DFT results

- Hf3Mg5 in P4/mmm, (110) surface plane, film 11.0 angstroms in thickness: MS0 (remark: doubtful: it includes the strain energy of another functional's geometry) surface energy 1.20 J/m²
- NbTa2Sb in P42/mmc, Cr-on-Nb substitution (Cr_Nb), 1-in-8 replacement: OFR2 density of states within about 0.4 eV of the Fermi level 0.505 states/eV per atom
- ZnCoRhTa in I-4m2, (100) surface plane, film 8.0 angstroms in thickness: DFT-LDA density of states within about 0.2 eV of the Fermi level 0.771 states/eV per atom
- Pd6La2P in R-3m, (0001) surface plane, film 22.6 angstroms in thickness: HSE06 hybrid DFT calculated band gap 0.00 eV
- HgZnPd12Fe2 in I4/mmm: r²SCAN-L (remark: doubtful: it includes the strain energy of another functional's geometry) formation energy -0.14 eV per atom
- AgCa2O6At in R3, Se-on-At substitution (Se_At), 1-in-4 replacement: r2SCAN meta-GGA (remark: doubtful) substitution energy -0.46 eV
- SnGeSi10 in P3m1, In-on-Sn substitution (In_Sn), 1-in-4 replacement: GAM (remark: doubtful) substitution energy 0.58 eV
- Y2Rh3Cu in R-3m, neutral Cu vacancy, 24-atom cell: r²SCAN+rVV10 density of states within about 0.4 eV of the Fermi level 0.763 states/eV per atom
- Hf3Mo2Pd in Cmmm: DFT-LDA (remark: doubtful: it includes the strain energy of another functional's geometry) formation energy -0.31 eV per atom
- Al5Zn3Sr2 in P-4m2: MS1 (remark: doubtful) density of states within about 0.4 eV of the Fermi level 0.335 states/eV per atom
- Cd3S2Se in Fdd2: AM05 (remark: doubtful: it includes the strain energy of another functional's geometry) formation energy -0.57 eV per atom
- Ir3RuO8 in Immm: r2SCAN meta-GGA lattice constant a 6.324 Å, lattice constant b 6.364 Å, lattice constant c 6.366 Å